Computed values

| Compound | Space group | Case | Theory | Remark | Result |
|---|---|---|---|---|---|
| orthorhombic Mg₄HfTiO₈ | P222₁, No. 17 | +2.4% biaxial strain in the (001) plane | r2SCAN | - | lattice constant a 6.186 Å; lattice constant b 6.219 Å; lattice constant c 8.272 Å; density 4.712 g/cm³; mean distance to the nearest neighbour 1.987 Å; shortest distance from Hf to its first shell of neighbours 2.037 Å |
| rhombohedral Mn₂Fe₄HgGe | R3̄m, No. 166 | - | PBE | not the ground state | lattice constant a 4.154 Å; mean distance from the Fe site to its first shell of neighbours 2.675 Å |